Simulation summary

DFT-PBEsol predicts that the (110) surface of Bi2Ti2O7 (C2/m) (16.7 Å film) has a specific surface energy of 0.54 J m⁻².

DFT-HSE06 gives a Na1 S2 Zr1(11-20) slab (R-3m) (7.2 Å slab) a calculated band gap of 0.00 eV.

r²SCAN+SOC gives a neutral Pt vacancy defect (Vac_Pt) (7-fold site) in Ba3 Pd2 Pt7 (C2/m) (36-atom supercell, referenced to the pure elements) (remark: doubtful: it includes the strain energy of another functional's geometry) a formation energy of 1.64 eV.

DFT-HSE06 gives a neutral Al-on-Sb antisite defect (Al_Sb) (next to 1 Al and 3 Ga) in Al1 As3 Ga5 Sb3 (P3m1) (48-atom supercell, referenced to the pure elements) (remark: doubtful: it includes the strain energy of another functional's geometry) a formation energy of 1.79 eV.

DFT-r2SCAN predicts that Rb2Al2Se3S (P1) has a calculated band gap of 3.37 eV.

r²SCAN-L predicts that Hf4NbN4 (I4/m) has an electronic DOS in a window of about ±0.4 eV centered on the Fermi energy of 0.328 states/eV per atom.

PBEsol+DMFT predicts that Ni substituting for Ir in CrIr3 (Pm-3m) (16.7% Ni) has a largest local d moment surviving at long times in the paramagnet of 1.243 μ_B and a max. instantaneous d moment of 2.347 μ_B.

DFT-HSE06 predicts that a chalcopyrite CdSnSb2(110) slab (13.8 Å slab) has a calculated minimum vertical band gap of 0.920 eV.